r2SCAN+rVV10 gives the band of the umbrella of CH3 bonded to N (3 modes per cell) at the reacting site after the step Si-H* + Hf(NEtMe)4 → Si-Hf(NEtMe)3* + HNEtMe on H-passivated Si(100)-2×1 surface made up of H–Si–Si–H dimers (cell covering 1.2 square nanometres) (remark: not checked against measurements; this method's intensities are noisy on Si and Ge, and weak ones by twofold or more; the product may have lower forms) an IIR per cell (E ⊥ surface) of 2.3 km/mol.
rev-vdW-DF2 predicts that the band of the O-H stretch of weakly hydrogen-bonded OH bonded to Si (the higher in wavenumber of 2 such; one mode per cell) at the reacting site before the step O-HfCl3* + NH3 → O-HfCl2(NH2)* + HCl (earlier: HfCl4 binds at O-H and loses Cl as HCl) on hydroxylated (101) face of α-cristobalite SiO₂ with 4.9 OH nm⁻² present as single silanols (cell covering 1.6 square nanometres) (remark: not checked against measurements) has an IIR per cell (E ⊥ surface) of 1.9 km/mol.